DFT results

monoclinic Cu2MgSiSeS3 (space group Cm) by r2SCAN -> electron mass parallel to the b-axis 0.25 m_0, electron effective mass me* at 19° from a 0.27 m_0, electron effective mass along a direction 19° from the reciprocal axis c* 0.31 m_0
RbKSiTe2S (space group C2/m) by r2SCAN+rVV10 -> electron effective mass along an axis tilted 17 degrees from [101] 0.72 m_0, electron mass parallel to the b-axis 0.76 m_0, electron effective mass along an axis tilted 6 degrees from [10−1] 1.4 m_0
monoclinic Li2In2Te3S (space group C2) by r2SCAN+rVV10 -> electron effective mass along an axis tilted 8 degrees from [10−1] 0.23 m_0, electron mass parallel to the b-axis 0.28 m_0, electron effective mass along a direction 27° from the reciprocal axis c* 0.35 m_0
Rb6Ta4S25 (space group C2/c) by r2SCAN+rVV10 -> conduction-band effective mass at 7° from the c axis 0.75 m_0, me* at 7° from the (100) plane normal 2.4 m_0, electron mass parallel to the b-axis 28 m_0
monoclinic NaZrO(PO4) (space group C2/c) by r2SCAN -> conduction-band effective mass at 6° from the c axis 0.97 m_0, electron mass parallel to the b-axis 2.9 m_0, me* at 6° from the (100) plane normal 4.8 m_0
monoclinic C5H5AgN2O2 (space group P21/c) by r2SCAN+rVV10 -> electron effective mass along a direction 6° from the reciprocal axis c* 2.6 m_0, electron effective mass me* at 6° from a 3.5 m_0, electron mass parallel to the b-axis 5.0 m_0
orthorhombic MnS2 (space group Pmn21) by r2SCAN+rVV10 -> me*[100] 0.54 m_0, electron mass parallel to the b-axis 2.7 m_0, electron effective mass along c 5.8 m_0
triclinic C16H24Br2N4O2S2 (space group P-1) by r2SCAN+rVV10 -> electron effective mass at 13° from the b axis 2.6 m_0, me* at 13° from the (100) plane normal 3.4 m_0, effective mass of electrons along the ab-plane normal 39 m_0
RbNaAsS3 (space group C2/m) by r2SCAN+rVV10 -> electron effective mass along an axis tilted 10 degrees from [101] 0.47 m_0, electron mass parallel to the b-axis 0.60 m_0, electron effective mass along an axis tilted 9 degrees from [10−1] 3.3 m_0
NaCr3O8 (space group C2/m) by r2SCAN+U -> electron mass parallel to the b-axis 2.7 m_0, conduction-band effective mass at 30° from the c axis 4.4 m_0, me* at 30° from the (100) plane normal 14 m_0
CuInSb2Se5 (space group Cmc21) by r2SCAN+rVV10 -> me*[100] 0.13 m_0, electron mass parallel to the b-axis 0.28 m_0, electron effective mass along c 0.41 m_0
monoclinic Ac2HgO4 (space group C2/m) by r2SCAN -> electron effective mass along an axis tilted 5 degrees from [10−1] 0.65 m_0, electron mass parallel to the b-axis 0.96 m_0, electron effective mass along a direction 20° from the reciprocal axis c* 1.7 m_0
orthorhombic Sr2BeHfS5 (space group Cmc21) by r2SCAN -> me*[100] 0.23 m_0, electron effective mass along c 0.91 m_0, electron mass parallel to the b-axis 2.8 m_0
double perovskite La2NiTiO6 by r2SCAN+U -> electron mass parallel to the b-axis 4.0 m_0, electron effective mass along a direction 9° from the reciprocal axis c* 8.8 m_0, electron effective mass me* at 9° from a 17 m_0
monoclinic CBrF3 (space group P21/c) by r2SCAN+rVV10 -> electron effective mass along an axis tilted 4 degrees from [10−1] 3.0 m_0, electron mass parallel to the b-axis 3.1 m_0, electron effective mass along an axis tilted 3 degrees from [101] 6.8 m_0
Rb4Ag2BiSb (space group Amm2) by r2SCAN+rVV10 -> me*[100] 0.23 m_0, electron mass parallel to the b-axis 0.32 m_0, electron effective mass along c 0.39 m_0
monoclinic RbAgInF6 (space group C2) by r2SCAN -> electron mass parallel to the b-axis 19 m_0, me* at 18° from the (100) plane normal 22 m_0
Cs2NaCo(CN)6 (space group P21/c) by r2SCAN -> electron effective mass me* at 16° from a 30 m_0, electron mass parallel to the b-axis 30 m_0, electron effective mass along a direction 16° from the reciprocal axis c* 39 m_0
tetragonal LaZnPO (space group P4/nmm) by r2SCAN -> ab-plane effective electron mass 0.20 m_0, electron effective mass along c 1.2 m_0
C13H14N2O (space group P-1) by r2SCAN+rVV10 -> electron effective mass along an axis tilted 24 degrees from [1−1−1] 1.7 m_0, me* at 26° from the (100) plane normal 6.0 m_0, electron effective mass along an axis tilted 19 degrees from [11−1] 9.6 m_0
monoclinic AgS2O6F2 (space group P21/c) by r2SCAN -> electron mass parallel to the b-axis 5.8 m_0, electron effective mass along c 7.2 m_0
rhombohedral Rb2PbHgCl6 (space group R-3) by r2SCAN+rVV10 -> ab-plane effective electron mass 0.38 m_0, electron effective mass along c 0.48 m_0
CsDyGeI6 (space group P312) by r2SCAN+rVV10 -> ab-plane effective electron mass 2.7 m_0, electron effective mass along c 5.7 m_0
monoclinic K2Ag2PbF6 (space group C2/m) by r2SCAN -> electron effective mass me* at 4° from a 0.87 m_0, electron mass parallel to the b-axis 1.1 m_0, electron effective mass along a direction 4° from the reciprocal axis c* 1.2 m_0